DFT results

At the DFT (r2SCAN) level, W<sub>4</sub>As<sub>4</sub>IBr<sub>3</sub> [Pm, No. 6] (remark: doubtful: it includes the strain energy of another functional's geometry) shows a mixing enthalpy with respect to Pm WAsI and Pm WAsBr of 6.528 meV atom⁻¹.